intermediate in the aqueous cleavage of the Zn-O bond of Zn(OH)(H2O)2-OGa(OH)2(H2O) (a cluster model of an oxide of In, Ga, Zn or Sn, such as IGZO or ITO) by HF, 3 further explicit waters, etchant at 1 mol/L, a path on which the metal first binds the new group; at this point: with the bond whole and a new group other than water on the metal by ωB97M-V/SMD//B3LYP-D4 => Zn-O Wiberg bond order (bond to the leaving group) 0.12, Zn-F Wiberg bond order (new bond) 0.14